Compound, Case, Theory, Remark, "Activation energy of the reaction from the adsorbed state, from the local Arrhenius slope at 250 °C [eV]", "log10 of the surface reaction rate constant relative to the adsorbed state, k in s⁻¹, T = 250 °C", "Decadic logarithm of the reverse reaction rate constant, k in s⁻¹, at 250 °C", log10 γ (γ = reaction probability per collision) at 250 °C
amorphous SiO2 surface bearing 4.1 OH groups per nm², "reaction Mo(CO)6 → Mo(CO)5* + CO at a full inhibitor layer of trimethoxy(propyl)silane (bound by Si(nPr)(OMe)3 + H* → SiC5H13O2* + CH4O; 2.8 per nm²), less one molecule per cell,, at a gas pressure of 10 Pa, in a 1.45 nm² simulation cell", transition-state theory on HSE06-D3(BJ)//r2SCAN+rVV10, not checked against measurements; one patch of a glass that a learned potential made; the slab has a lower form; with estimated vibrations, 1.26, -0.4, 7.4, -10.8